DFT results

NbAgSe₃(100) surface in Cmcm, #63, film thickness 6.9 Å / GAM / conduction band minimum below the vacuum level 4.88 eV